Task: estimate the HLE16 result for Mg3CaF8 in Pm-3m.
Answer: hole mass (harmonic mean over directions) 2.297 m_e

Q: What does r2SCAN give for Lu2S2Te in Immm?
A: The hole mass (harmonic mean over directions) is 0.332 m_e.

Q: What does PBEsol give for CrGa2ScO6 in R3 (remark: doubtful)?
A: The hole mass (harmonic mean over directions) is 4.074 m_e.

Task: estimate the TASK result for aluminum monosulfide in C2/m.
Answer: hole mass (harmonic mean over directions) 1.275 m_e

Q: What does PBEsol give for Al2Ga4As5P in C222?
A: The hole mass (harmonic mean over directions) is 0.150 m_e, the shear modulus (Hill average) is 43.19 GPa, the Young's modulus (Hill average) is 108.1 GPa, the highest zone-centre vibration of the computed cell is 380.5 cm⁻¹, the energy of mixing from Ga2AlP3 and Ga2AlAs3 in the I-4m2 structure is 6.170 meV/atom and the Poisson's ratio (Hill average) is 0.252.

Q: What does r2SCAN give for HgBe3Te2S2 in Cmm2?
A: The hole mass (harmonic mean over directions) is 0.265 m_e, the shear modulus (Hill average) is 32.33 GPa, the Young's modulus (Hill average) is 83.16 GPa, the energy of mixing from Be3HgTe4 and Be3HgS4 in the P-43m structure is 78.84 meV/atom, the Poisson's ratio (Hill average) is 0.286 and the longitudinal speed of sound in a polycrystal is 4.478 km/s.

Q: What does HSE06 give for SrBa3O4 in Cmmm?
A: The hole mass (harmonic mean over directions) is 0.919 m_e, the shear modulus (Hill average) is 41.20 GPa, the Young's modulus (Hill average) is 105.2 GPa, the Poisson's ratio (Hill average) is 0.277, the longitudinal speed of sound in a polycrystal is 4.795 km/s and the transverse speed of sound in a polycrystal is 2.664 km/s.

Task: estimate the WC result for In2MgS2Te2 in C2 (remark: doubtful).
Answer: hole mass (harmonic mean over directions) 0.402 m_e

Q: What does SOGGA11 give for Ga3AlBa2O8 in P3 (remark: doubtful)?
A: The hole mass (harmonic mean over directions) is 3.211 m_e.

Q: What does rSCAN give for a 2D sheet of indium monosulfide?
A: The hole mass (harmonic mean over directions) is 3.977 m_e.

Q: What does LDA give for Hf2PtNiSi2 in R3m?
A: The hole mass (harmonic mean over directions) is 0.716 m_e.

Task: estimate the r2SCAN result for Ta2RuPdSn2 in I-42d.
Answer: hole mass (harmonic mean over directions) 1.401 m_e, shear modulus (Hill average) 70.65 GPa, Young's modulus (Hill average) 186.3 GPa, elastic constant C11 252.2 GPa, elastic constant C12 128.9 GPa and elastic constant C13 129.8 GPa

Task: estimate the BEEF-vdW result for GaInNa2Se4 in I-4.
Answer: hole mass (harmonic mean over directions) 0.534 m_e

Q: What does mBEEF give for Pb2Cd2SnSe5 in R-3m?
A: The hole mass (harmonic mean over directions) is 0.476 m_e.

Task: estimate the PBEsol result for Al2In2PSbAs2 in Cmm2.
Answer: hole mass (harmonic mean over directions) 0.110 m_e, shear modulus (Hill average) 30.67 GPa, Young's modulus (Hill average) 78.93 GPa, highest zone-centre vibration of the computed cell 373.5 cm⁻¹, energy of mixing from In2Al2PAs3 and In2Al2PSb3 in the Cmm2 structure 16.58 meV/atom and Poisson's ratio (Hill average) 0.287

Task: estimate the HSE06 result for Hg3ZnSe4 in Cm.
Answer: hole mass (harmonic mean over directions) 0.104 m_e and energy of mixing from ZnSe and HgSe in the P63mc structure 15.81 meV/atom

Q: What does rev-vdW-DF2 give for Sn3Se2S4 in Cm?
A: The hole mass (harmonic mean over directions) is 0.652 m_e and the energy of mixing from SnS2 and SnSe2 in the R-3m structure is 7.593 meV/atom.

Task: estimate the r²SCAN+rVV10 result for Sc2Sb2SeS5 in Pm.
Answer: hole mass (harmonic mean over directions) 0.627 m_e and energy of mixing from ScSbSe3 and ScSbS3 in the P21/m structure -0.222 meV/atom

Q: What does PBEsol give for Na2ScO6I in R-3?
A: The hole mass (harmonic mean over directions) is 3.226 m_e, the shear modulus (Hill average) is 66.52 GPa, the Young's modulus (Hill average) is 169.5 GPa, the elastic constant C11 is 235.9 GPa and the elastic constant C12 is 76.48 GPa.

Q: What does PBEsol give for RbKAsOF5 in Imm2 (remark: doubtful)?
A: The hole mass (harmonic mean over directions) is 3.387 m_e.

Task: estimate the PBEsol result for Ba4SeTe3 in Cmmm.
Answer: hole mass (harmonic mean over directions) 0.412 m_e, shear modulus (Hill average) 18.87 GPa, Young's modulus (Hill average) 47.74 GPa, Poisson's ratio (Hill average) 0.265, longitudinal speed of sound in a polycrystal 3.358 km/s and transverse speed of sound in a polycrystal 1.900 km/s

Task: estimate the rMS-RPBEl result for InCuSrSe3 in P21/m (remark: doubtful).
Answer: hole mass (harmonic mean over directions) 0.823 m_e

Task: estimate the PBEsol result for silver zinc phosphate in I-4 (remark: doubtful).
Answer: hole mass (harmonic mean over directions) 3.980 m_e

Task: estimate the PBEsol result for Mg5Ca3C16 in Fmmm.
Answer: hole mass (harmonic mean over directions) 1.333 m_e